Q: What does DFT-r2SCAN give for Rh-substituting Ag at the [001] symmetric tilt Σ5 (310) grain boundary in CsCl-type RhAl (solute on the roomiest Rh site, 0.84 nm² of boundary per solute atom) (remark: not checked against measurements)?
A: The E_seg relative to a substitutional site in bulk RhAl (negative if bound) is -1.09 eV.